Compound & Functional & Total energy change from the initial state [eV] \\
\hline
Si: the Si(001) surface with 1 As, 1 P and 4 H added, structure 9f593d & PBEsol & -3.51 \\